crystal; space group; system; measured; theory; remark; result
BaFe2S4; #173; -; -; GGA-PBEsol; -; largest on-site spin moment 2.668 Bohr magnetons
Zr4PtZn; -; (100) film, about 11 Å thick ({001} on the underlying tetragonal axes), with Ti for the outermost Zr; -; WC; -; "electronic DOS in a window of about ±0.2 eV centered on the Fermi energy 1.277 states/eV per atom; DOS spin polarization near EF 6.33 %; largest on-site spin moment 0.399 Bohr magnetons"
AlBN2; #115; Pb_Al, 1 in 8; -; LAK; -; "computed largest eigenvalue gap in the neighborhood of the Fermi level 2.405 eV; computed energy gap between occupied and unoccupied states 0.805 eV"
ordered Na0.5K0.5Cl; #166; -; -; GGA-PBE; -; cell volume per atom 27 Å^3/atom
(11-20) ordered Sn0.25Si0.25Ge0.5 surface; #160; 6.3 Å film, hydrogen-capped; -; LAK; -; ionization potential (IP) 4.9 eV
Al2B3N5; #8; neutral V_N (site 1 of 5), 30-atom cell; -; HSEsol; doubtful; "net spin magnetic moment per cell 0.000 Bohr magnetons; largest on-site spin moment 0.000 Bohr magnetons"
InGa3Se2S2; P3m1; Sn substituting for In, 1 in 4; -; PBE+D3(BJ); -; "computed largest eigenvalue gap in the neighborhood of the Fermi level 0.469 eV; computed energy gap between occupied and unoccupied states 0.000 eV"
PtPdCu2; C2/m; (010) surface, 4.1 Å film; -; SevenNet-l3i5 (machine-learned potential); -; surface energy γ 1.8 J/m²
ZnSiN2; R3m; neutral Cu interstitial, 28-atom cell; -; LDA; -; "computed largest eigenvalue gap in the neighborhood of the Fermi level 0.632 eV; computed energy gap between occupied and unoccupied states 0.000 eV"
(100) ordered PdGe0.5Si0.5 surface; #31; 7.0 Å film; -; GGA-PBEsol; -; "mean nearest-neighbour distance 2.408 Å; film thickness measured between the outermost atomic centers 5.261 Å; smallest interatomic separation 2.344 Å"
TiAsCl; P3m1; neutral Li interstitial, under +1% of biaxial strain in the (0001) plane, 27-atom cell, from the pure elements; -; SevenNet-l3i5 (machine-learned potential); doubtful: it includes the strain energy of another functional's geometry; defect formation enthalpy ΔHf -1.5 eV
gamma′-Ni3Al; Pm-3m; (111) surface, 6.1 Å film; -; GGA-PBEsol; -; surface energy γ 2.2 J/m²
HfSSe; Cm; -; -; r²SCAN; -; hole effective mass (harmonic mean over directions) 0.594 m0
(001) C49-titanium disilicide surface; -; 8.9 Å film; -; r2SCAN+rVV10; doubtful; electronic DOS in a window of about ±0.2 eV centered on the Fermi energy 0.312 states/eV per atom
(100) elemental silver surface; #12; 7.3 Å film; Ag (Fm-3m): mean surface energy 1.14 J/m²; PET-MAD-S 1.6 (machine-learned potential); -; surface energy γ 1.1 J/m²
(11-20) PbSiGe2 surface; #160; 4.2 Å film; -; GGA-PBEsol; -; surface energy γ 0.6 J/m²